- V2Ru2Ga (Cmcm), (001) surface, 8.3 Å film: DFT-PBEsol γ_surf 2.60 J/m^2
- F6MgMn2 (0001) surface (R-3), 20.3 Å film: DFT-PBEsol (remark: doubtful: the cell's symmetry or starting geometry may have kept it from a lower structure) γ_surf 0.42 J/m^2
- ordered FrBr0.4I0.6 (110) surface (C2/m), 5.1 Å film: PET-MAD-S 1.6+D3(BJ) (machine-learned potential) γ_surf 0.19 J/m^2
- ordered Hf0.5Ti1.5P (100) surface (I4mm), 3.6 Å film: SevenNet-0 (machine-learned potential) γ_surf 1.78 J/m^2
- F6NaRb2Rh (110) surface (Fm-3m), 6.0 Å film: DFT-HSE06 γ_surf 0.44 J/m^2
- PPd2 (110) surface (Cmc21), 7.9 Å film: rev-vdW-DF2 (remark: doubtful: it includes the strain energy of another functional's geometry) γ_surf 1.35 J/m^2
- Ga2InRhSc4 (11-20) surface (R-3m), 9.5 Å film: DFT-PBEsol γ_surf 1.20 J/m^2
- Fe2MnNi (100) surface (I4/mmm), 5.2 Å film: DFT-HSE06 (remark: doubtful: it includes the strain energy of another functional's geometry) γ_surf 1.41 J/m^2
- Mo2Ta3W (110) surface (P4/mmm), 9.0 Å film: GAM (remark: doubtful: it includes the strain energy of another functional's geometry) γ_surf 3.33 J/m^2
- CaSc4Zn5 (110) surface (P4/mmm), 4.7 Å film: DFT-PBEsol γ_surf 1.30 J/m^2
- AlCu2Sc4Zn (11-20) surface (R-3m), 4.6 Å film: DFT-PBEsol γ_surf 1.41 J/m^2
- Br4Cs2Pb (100) surface (C2/m), 18.7 Å film: r2SCAN+D3(BJ) (remark: doubtful: it includes the strain energy of another functional's geometry) γ_surf 0.20 J/m^2